DFT results

[DFT-PBEsol] BaAgSn3 (space group I4mm): density of states N(E) averaged over approximately E_F ± 0.2 eV = 0.267 states/eV per atom